DFT results

| crystal | symmetry | case | functional | remark | result |
|---|---|---|---|---|---|
| CsBr | - | Cs migration by the vacancy mechanism, CsCl-type, charge -1 | HSE06 | not checked against measurements | migration barrier (one hop, over the shortest distance, 4.33 Å) 0.33 eV |
| α-Ga4GeO8 | C2/m | O vacancy, site 4i at 0.35 0 0.54, in the growth that favours it most | r2SCAN with HSE06 band edges | - | formation energy with Fermi level in mid gap 0.36 eV |
| HgCd2Se3 | Cc | interstitial H | r2SCAN+rVV10 with HSE06 band edges | - | transition level above valence band (+1/0) 0.93 eV; transition level below conduction band (+1/0) 0.01 eV |
| ekanite (Ca2ThSi8O20) | - | substitutional P on the Si site, defect formation energy minimized over growth conditions | r2SCAN with HSE06 band edges | - | formation energy with Fermi level in mid gap 0.74 eV |
| smirnite (Bi2O2(TeO3)) | - | vacancy on the O sublattice, at (0, 0, 0.27) on Wyckoff site 4a, growth optimized to form this defect | r2SCAN+rVV10 with HSE06 band edges | further charges may be stable | formation energy with Fermi level at valence band top (charge +2) -3.02 eV; formation energy with Fermi level at valence band top (charge 0) 1.93 eV |
| monoclinic BaTi2O5 | C2 | (100) surface, O termination above TiO, from the bulk band edges | HSE06 | - | ionization energy 6.84 eV |
| triclinic Gd4Zr3O12 | P-1 | (01-2) surface, 2 O termination above O, from the bulk band edges | r2SCAN | - | ionization energy 6.41 eV |
| orthorhombic Mg5(BO3)3F | Pnma | vacancy on the O sublattice, crystallographic site 8d, x/a = 0.01, y/b = 0.14, z/c = 0.81 | r2SCAN with HSE06 band edges | further charges may be stable | emission width at 300 K (electron capture at charge +1) 1.00 eV |
| Li4SeO5 | C2/c | interstitial Li, in the growth that favours it most | r2SCAN with HSE06 band edges | further charges may be stable | formation energy with Fermi level at valence band top (charge +1) -1.36 eV; formation energy with Fermi level at valence band top (charge 0) 2.24 eV |
| orthorhombic AlTi2O5 | Cmcm | (023) surface, O termination above 2 O | r2SCAN | - | surface energy 0.95 J/m2 |
| HfZrO4 | Pc | Ti on Hf's site, an ordered alloy | HSE06 | - | net spin moment (charge +1) 1 μB; net spin moment (charge 0) 0 μB; net spin moment (charge -1) 1 μB; net spin moment (charge -2) 2 μB |
| orthorhombic FeGaO3 | Pna21 | (100) surface, 3 O termination above Fe2Ga2O3 | r2SCAN+U | - | moment within spheres of topmost atoms (Fe) 3.70 μB |
| Cu2O | Pn-3m | Na on Cu's site next to Zn on Cu's site | HSE06 | - | net spin moment (charge +1) 0 μB; net spin moment (charge 0) 1 μB; net spin moment (charge -1) 0 μB |
| orthorhombic AgF2 | - | (100) surface, half a layer of F termination above half a layer of Ag, F, half a layer of F and Ag | r2SCAN | - | tensile surface stress averaged over directions -1.0 N/m |
| hexagonal Mn2Ge | P63/mmc | (11-20) surface, Mn2Ge termination above Mn2Ge | r2SCAN | - | tensile surface stress averaged over directions 2.1 N/m |
| tetragonal Mn7Pd9 | I4/mmm | Al at infinite dilution | r2SCAN | it replaces Mn | heat of solution at saturation -0.01 eV; change of volume -1.7 Å³ per solute atom |
| Ba2Mn2As2O | C2/m | (001) surface, ending in Ba over As | r2SCAN | - | calculated gap at face 0.94 eV |
| monoclinic InSeF | C2/m | (100) surface, Se termination above F, from the bulk band edges | HSE06 | - | ionization energy 6.46 eV |
| monoclinic Cu2CdSnTe3S | Cm | (11-1) surface, Cu termination above Te, from the bulk band edges | r2SCAN+rVV10 | - | electron affinity 4.97 eV |
| rhombohedral YRh4Ga2Al | R-3m | (0001) surface, half a layer of Y termination above Rh | r2SCAN | - | tensile surface stress averaged over directions 2.9 N/m |
| MgV2O6 | C2/c | (100) surface, ending in O over O, V and O | r2SCAN | - | outer atoms move out from slab middle (O) 0.06 Å |
| VFeO3 | R-3c | random-alloy phase | r2SCAN+U | - | mixing energy 7.1 meV/atom; interaction parameter 0.071 eV per shared site; density 5.06 g/cm³; volume above Vegard's law 0.1 % |
| hexagonal ErRhSn | P-62m | (10-10) surface, half a layer of ErRhSn termination above Sn | r2SCAN | - | outer atoms move out from slab middle (Rh) -0.26 Å; outer atoms move out from slab middle (Er) -0.38 Å; outer atoms move out from slab middle (Sn) 0.07 Å |
| tetragonal TmBi2O4Cl | P4/mmm | (102) surface, O termination above O and Bi | r2SCAN | 4f levels left out | tensile surface stress averaged over directions 1.2 N/m |
| Mg4TeSe3 | R3m | Te vacancy | DD-RSH-CAM | further charges may be stable | transition level above valence band (+2/0) 1.44 eV; transition level below conduction band (+2/0) 1.79 eV; transition level above valence band (0/-1) 3.10 eV; transition level below conduction band (0/-1) 0.13 eV |
| cubic Y2O3 | Ia-3 | interstitial H atom adjacent to substitutional N on the O site | HSE06 | the host may rearrange around N_O–H_i(+5); N_O–H_i(+5) may not be converged | binding energy (positive if they attract) (N_O(+4) + H_i(+1) → N_O–H_i(+5)) -1.09 eV |
| monoclinic HfO2 | P21/c | La on Hf's site next to Lu on Hf's site | HSE06 | the host may rearrange around La_Hf–Lu_Hf(+1); the host may rearrange around La_Hf(+1) | binding energy (positive if they attract) (La_Hf(+1) + Lu_Hf(0) → La_Hf–Lu_Hf(+1)) 1.20 eV |
| monoclinic Ag2Zn3F8 | C2/m | Ag-on-Zn antisite, Wyckoff position 4h (0, 0.26, 0.5) | r2SCAN with HSE06 band edges | - | zero phonon line (electron capture at charge 0) 1.89 eV; relaxation energy (electron capture at charge 0) 0.93 eV; mean phonon energy (electron capture at charge 0) 40 meV; lower bound on the Huang Rhys factor (electron capture at charge 0) 23.0; classical barrier to nonradiative capture (electron capture at charge 0) 0.25 eV; emission peak if radiative (electron capture at charge 0) 0.96 eV |
| pyrite-type PtBi2 | Pa-3 | dilute Mg solute | r2SCAN+rVV10 | it replaces Bi | heat of solution at saturation 1.25 eV; change of volume -4.6 Å³ per solute atom |
| cubic Sm3Au3Bi4 | I-43d | vacancy on the Au sublattice | r2SCAN+rVV10 with HSE06 band edges | 4f levels left out | transition level above valence band (0/-1) 0.01 eV; transition level below conduction band (0/-1) 0.76 eV |
| MgO | - | substitutional Sc on the Mg site adjacent to substitutional N on the O site | HSE06 | - | net spin moment (charge +2) 2 μB; net spin moment (charge +1) 1 μB; net spin moment (charge 0) 0 μB |
| tetragonal CaYRh | I4mm | - | r2SCAN+rVV10 | - | energy of formation -0.45 eV/atom |